At the DFT (LDA) level, Zr3HfO8 [P4/mmm] (at 4.5 GPa) shows an electron effective mass m* of 0.76 m_e.